Na3AlP2 (sodium aluminum phosphide) [Ibam, #72], (010) slab, Na termination above P, from the bulk band edges by HSE06 -> IP 3.10 eV
LuVxNi1−xO3 (x = 0.875) [Pnma, #62], random alloy by r2SCAN+U -> ΔH_mix -24.1 meV/atom, interaction parameter of mixing Ω_mix -1.102 eV per shared site, net magnetic spin moment μ_spin 0.38 μB per atom, density ρ 8.41 g cm⁻³, relative volume of mixing ΔV_mix/V_Vegard 0.0 %
intermetallic Ba2SrPt [Pnna, #52], (011) slab, Ba termination above Ba and Pt and, on the other side, Sr termination above Ba by r2SCAN -> mean surface excess energy per unit area 0.36 J/m^2, mean tensile surface stress τ (in-plane average) 0.1 N/m
KC6HO4Cl2·2H2O [P21/c, #14], (011) slab, H (out of CHO) termination above O (out of CHO), H2Cl (out of C2H2OCl), H, a half-occupied layer of O, C2O (out of C2H2OCl), HO, CH (out of CHO), C, 2 O, HO, C2HCl, CO (out of CHO) and KO by r2SCAN+rVV10 -> surface formation energy 0.29 J/m^2
gallium(III) nitride (GaN), C_{N}–C_{N} pair by HSE06 -> Eb (EF = Ev + Eg/2, positive = bound) -0.38 eV, Eb (n-type limit, EF = Ec, positive = bound) -0.47 eV, Eb (neutral pair from neutral constituents, positive = bound) 0.45 eV
Fe0.5Ni1.5MnAl [I4/mmm], random alloy by r2SCAN -> ΔH_mix 2.3 meV/atom, interaction parameter of mixing Ω_mix 0.025 eV per shared site, net magnetic spin moment μ_spin 1.33 μB per atom, density ρ 6.84 g cm⁻³, relative volume of mixing ΔV_mix/V_Vegard -1.8 %
rhombohedral barium bismuthate, V_{Bi} defect, 3b lattice site, (x, y, z) = (0, 0, 0.5), growth limit where this defect forms most easily by r2SCAN with HSE06 band edges (remark: further charges may be stable) -> formation energy with the Fermi level at midgap 1.63 eV
intermetallic ZrCu [Cm, #8], (010) slab, Zr2Cu2 termination above Zr by r2SCAN -> work function φ 3.81 eV